Simulation summary

[DFT (PBEsol)] W [Im-3m], Ti migration by the vacancy mechanism, path: the lowest for long-range travel, on W's site, paired with a vacancy of W (remark: a rival form or path lies close; this method missed its lab check): lowest eigenvalue of the saddle-point elastic dipole tensor relative to the orientation-averaged ground state (positive for lattice expansion) = -4.3 eV, intermediate principal value of the saddle-point elastic dipole tensor relative to the orientation-averaged ground state (positive = expansive) = 5.1 eV, maximum eigenvalue of the elastic dipole difference P_saddle − ⟨Pgs⟩, with ⟨ ⟩ the average over orientations (positive = expansive) = 5.3 eV
[r2SCAN+rVV10] pseudomorphic Re on Mo(110), 3 monolayers: workfunction = 4.95 eV, shortest interfacial bond length to substrate Mo = 2.70 Å, net Bader charge per atom of the first layer = -0.24 e, magnitude of the topmost atomic layer's Hirshfeld magnetic moment per atom (spin only) = 0.00 Bohr magnetons, surface-layer d-band centre with respect to the Fermi level = -0.71 eV
[ωB97M-V/SMD//B3LYP-D4] Ge–H bond rupture by F⁻(aq) in the Ge model cluster Ge(GeH₃)₂(OH)–H, 3 additional explicit water molecules, 1 M etchant, direct pathway without adduct formation (remark: this method missed its lab check; the change with temperature is unreliable; rough, as its top isn't a saddle; ωB97M-V's barriers for Ge and SiGe are far above those from measured etch rates): Gibbs free energy barrier at 80 °C (largest rise from the reactants or any preceding minimum) = 157.2 kJ mol⁻¹, log10 k (Eyring, per bond, k in s⁻¹, 80 °C, 1 M etchant) = -10.4
[DD-PBE0 on HSE06 geometries] 4H-SiC, B substitutional on Si, 4H polytype, charge 0, spin 1/2, on the hexagonal site of Si, about Cs symmetry, nucleus: C with 4 Si at 1.88 to 1.89 Å, 2.96 Å from the atom with the most spin: isotropic ¹³C hyperfine coupling constant = 10.2 MHz, b(¹³C) (where A∥ = a + 2b) = 4.54 MHz, net spin within the atom's Voronoi cell = 0.041 electrons